Calculations on HfMoN2 (P-6m2) (-2.25% biaxial strain in the (10-10) plane, other dimensions held) with DFT-r2SCAN yield an average nearest-neighbor distance of 2.157 angstrom, a minimum distance from N to its nearest neighbors of 2.111 angstrom and a first-shell N bond distance (max.) of 2.311 angstrom.
Calculations on Ga3Al2As5 (I-4m2) (+3% uniaxial strain along [100], other dimensions held) with DFT-r2SCAN yield an average nearest-neighbor distance of 2.468 angstrom, a minimum distance from Al to its nearest neighbors of 2.465 angstrom and a first-shell Al bond distance (max.) of 2.493 angstrom.
Calculations on silane (SiH4) (I-43m, No. 217) (-2.4% biaxial strain in the (111) plane, other dimensions held) with HSE06+D3 yield an average nearest-neighbor distance of 1.480 angstrom, a minimum distance from H to its nearest neighbors of 1.480 angstrom and a first-shell H bond distance (max.) of 1.480 angstrom.
Calculations on ZnN6 (C2, No. 5) (+2.4% biaxial strain in the (010) plane, other dimensions held) with DFT-HSE06 yield an average nearest-neighbor distance of 1.282 angstrom, a minimum distance from N to its nearest neighbors of 1.133 angstrom and a first-shell N bond distance (max.) of 1.223 angstrom.
With DFT-r2SCAN, we obtain for Ag2Se3 (Immm, No. 71) (on the lattice of Ag2Te3) an average nearest-neighbor distance of 2.747 angstrom and an average distance from the Se site to its first coordination shell of 2.951 angstrom.
With DFT-PBEsol, we obtain for CrBaS2 (P4/nmm, No. 129) (spins up-down-up-down) an average nearest-neighbor distance of 2.539 angstrom.
With r2SCAN+D3(BJ), we obtain for PdPt5S12 (C2/m, No. 12) (on the lattice of Pt5PdSe12) an average nearest-neighbor distance of 2.430 angstrom and an average of the 3 shortest interatomic distances from the S site of 2.431 angstrom.
Calculations on AlAg2Ti (P4/mmm, No. 123) (on the lattice of TiCu2Al) with DFT-r2SCAN yield an average nearest-neighbor distance of 2.576 angstrom and an average of the 13 shortest interatomic distances from the Ag site of 2.726 angstrom.
With DFT-PBEsol, we obtain for CrMnPt4Al2 (P4/mmm) (on the lattice of CrMnRh4Al2) an average nearest-neighbor distance of 2.582 angstrom and an average of the 8 shortest interatomic distances from the Pt site of 2.583 angstrom.
With DFT-r2SCAN, we obtain for Y2TaCo2 (Immm) (+3% biaxial strain in the (001) plane, other dimensions held) an average nearest-neighbor distance of 2.698 angstrom, a minimum distance from Ta to its nearest neighbors of 2.503 angstrom and a first-shell Ta bond distance (max.) of 2.503 angstrom.
Calculations on CdAu5 (P-62m, No. 189) with DFT-r2SCAN yield an average nearest-neighbor distance of 2.915 angstrom, a lattice constant a of 5.056 angstrom, a cell parameter along the c axis of 4.857 angstrom and an average of the 12 shortest interatomic distances from the Cd site of 2.940 angstrom.
With DFT-r2SCAN, we obtain for GeSi4C2 (R3m, No. 160) (+1.5% biaxial strain in the (0001) plane, other dimensions held) an average nearest-neighbor distance of 2.004 angstrom, a minimum distance from Ge to its nearest neighbors of 2.079 angstrom and a first-shell Ge bond distance (max.) of 2.445 angstrom.
With DFT-r2SCAN, we obtain for lutetium monogermanide (LuGe) (Cmcm, No. 63) (on the lattice of YGe) an average nearest-neighbor distance of 2.849 angstrom and an average of the 7 shortest interatomic distances from the Lu site of 3.035 angstrom.
Calculations on KYIn2Cl6 (R3) (+3% shear strain between [1-100] and [0001]) with DFT-HSE06 yield an average nearest-neighbor distance of 2.787 angstrom, a minimum distance from Cl to its nearest neighbors of 2.623 angstrom and a first-shell Cl bond distance (max.) of 2.672 angstrom.
Calculations on SnCdO2 (Pmn21, No. 31) (+1.5% uniaxial strain along [010], other dimensions held) with r2SCAN+rVV10 yield an average nearest-neighbor distance of 2.248 angstrom, a minimum distance from Sn to its nearest neighbors of 2.161 angstrom and a first-shell Sn bond distance (max.) of 2.167 angstrom.
Calculations on CsLaSi2O6 (P4/mmm) (on the lattice of CsLaGe2O6) with DFT-r2SCAN yield an average nearest-neighbor distance of 2.101 angstrom and an average of the 6 shortest interatomic distances from the Si site of 1.966 angstrom.
With HSE06+D3, we obtain for C4H4O2 (P21, No. 4) (+3% biaxial strain in the (001) plane, other dimensions held) an average nearest-neighbor distance of 1.124 angstrom, a minimum distance from C to its nearest neighbors of 1.091 angstrom and a first-shell C bond distance (max.) of 1.431 angstrom.
With DFT-r2SCAN, we obtain for a 2D sheet of Sn5CdO6 (+0.8% biaxial strain in its plane) an average nearest-neighbor distance of 2.166 angstrom, a thickness between the outermost atoms of 2.346 angstrom, a minimum distance from Cd to its nearest neighbors of 2.185 angstrom and a first-shell Cd bond distance (max.) of 2.215 angstrom.
With DFT-r2SCAN, we obtain for SnIn4Au3 (P4mm, No. 99) (on the lattice of Cu3In4Sn) an average nearest-neighbor distance of 2.932 angstrom and an average distance from the Au site to its first coordination shell of 3.013 angstrom.
With DFT-r2SCAN, we obtain for CuAg2Li3 (Amm2, No. 38) (-3% biaxial strain in the (001) plane, other dimensions held) an average nearest-neighbor distance of 2.657 angstrom, a minimum distance from Ag to its nearest neighbors of 2.644 angstrom and a first-shell Ag bond distance (max.) of 2.866 angstrom.
Calculations on Zn2PN3 (Cmc21, No. 36) (+2.4% uniaxial strain along [100], other dimensions held) with DFT-HSE06 yield an average nearest-neighbor distance of 1.766 angstrom, a minimum distance from P to its nearest neighbors of 1.617 angstrom and a first-shell P bond distance (max.) of 1.716 angstrom.
With DFT-r2SCAN, we obtain for Zr5Sb4 (P63/mcm, No. 193) (-3% biaxial strain in the (11-20) plane, other dimensions held) an average nearest-neighbor distance of 2.857 angstrom, a minimum distance from Zr to its nearest neighbors of 2.817 angstrom and a first-shell Zr bond distance (max.) of 3.079 angstrom.
Calculations on Ga4AlNP4 (R3m, No. 160) (-4.5% biaxial strain in the (0001) plane, other dimensions held) with DFT-HSE06 yield an average nearest-neighbor distance of 2.171 angstrom, a minimum distance from P to its nearest neighbors of 2.244 angstrom and a first-shell P bond distance (max.) of 2.313 angstrom.
With DFT-r2SCAN, we obtain for VCoSi (Pnma) (+3.6% shear strain between [100] and [010]) an average nearest-neighbor distance of 2.293 angstrom, a minimum distance from V to its nearest neighbors of 2.452 angstrom and a first-shell V bond distance (max.) of 3.124 angstrom.
Calculations on ZnNiN (P4/mmm) (on the lattice of MgNiN) with DFT-PBEsol yield an average nearest-neighbor distance of 1.912 angstrom and an average of the 4 shortest interatomic distances from the Zn site of 2.195 angstrom.
Calculations on Fe2Pt3Pd2 (C2/m) (spins 120° spiral) with DFT-PBEsol yield an average nearest-neighbor distance of 2.665 angstrom.
With DFT-r2SCAN, we obtain for AlAu3Sr2Ge4 (P-4m2, No. 115) (+1.6% uniaxial strain along [001], other dimensions held) an average nearest-neighbor distance of 2.764 angstrom, a minimum distance from Al to its nearest neighbors of 2.671 angstrom and a first-shell Al bond distance (max.) of 2.671 angstrom.
Calculations on Ni5CoS8 (F-43m, No. 216) (+2.4% uniaxial strain along [110], other dimensions held) with DFT-r2SCAN yield an average nearest-neighbor distance of 2.193 angstrom, a minimum distance from S to its nearest neighbors of 2.140 angstrom and a first-shell S bond distance (max.) of 2.304 angstrom.
With DFT-PBEsol, we obtain for MnZnAsO (P4/nmm, No. 129) (spins up-down-up-down) an average nearest-neighbor distance of 2.249 angstrom.
With rev-vdW-DF2, we obtain for Al2ZnGeO6 (P-3m1, No. 164) (on the lattice of ZnGa2GeO6) an average nearest-neighbor distance of 1.865 angstrom and an average of the 4 shortest interatomic distances from the Al site of 1.815 angstrom.
With DFT-r2SCAN, we obtain for WTeO6 (Cmmm, No. 65) (+1.6% biaxial strain in the (100) plane, other dimensions held) an average nearest-neighbor distance of 1.909 angstrom, a minimum distance from O to its nearest neighbors of 1.888 angstrom and a first-shell O bond distance (max.) of 1.931 angstrom.
Calculations on CaLa2Zn6 (P6/mmm) (+1.5% uniaxial strain along [0001], other dimensions held) with DFT-r2SCAN yield an average nearest-neighbor distance of 2.799 angstrom, a minimum distance from Ca to its nearest neighbors of 3.216 angstrom and a first-shell Ca bond distance (max.) of 3.216 angstrom.